Calculated properties

NaLiClI (P4/mmm) was studied in LAK, where its calculated band-gap energy equals 5.25 eV. Within DFT (r2SCAN), ZrNiCu (P-62m) is found to have a cell volume per atom of 14.8 Å3/atom. 4H-SiC (P63mc) (+2% biaxial strain in the (11-20) plane, other dimensions held) was studied in PBE0@PBE, where its calculated band-gap energy equals 3.64 eV. In the lab, unstrained SiC (4H, P63mc) shows a band gap of 3.23 eV (indirect). Cs4SnTeS3 (Imm2) (Cm ordering, 33% unlike pairs) was studied in DFT (LDA) (remark: doubtful: it includes the strain energy of another functional's geometry), where its ΔE vs. R3m order equals -4.517 meV atom⁻¹. Within MS2, RuIr2 (Amm2) (fixed RuCo2 cell) (remark: doubtful: it relaxed to a cell whose proportions differ from the given one's by over 8%) is found to have a near-Fermi-level density of states (DOS, window half-width ≈ 0.2 eV) of 0.797 states/eV per atom. Within GFN1-xTB (tight binding), SnGeSi6 (R3m) is found to have a Voigt–Reuss–Hill shear modulus of 36.89 GPa, a Hill Young's modulus EH of 96.29 GPa, an elastic stiffness coefficient c11 of 136.2 GPa, an elastic stiffness coefficient c12 of 60.89 GPa, an elastic stiffness coefficient c13 of 52.63 GPa and an elastic stiffness coefficient c33 of 136.2 GPa. LaScO3 (Pmm2) was studied in DFT (PBE) (remark: doubtful), where its harmonic average of the effective mass of holes over crystal directions equals 1.175 m_0. Within DFT (PBEsol), CoPdGe (P4/nmm) (on the lattice of IrPdGe) is found to have a near-Fermi-level density of states (DOS, window half-width ≈ 0.2 eV) of 1.186 states/eV per atom, a spin polarization around the Fermi energy of -56.09 % and a highest spin moment of any atom of 0.508 Bohr magnetons.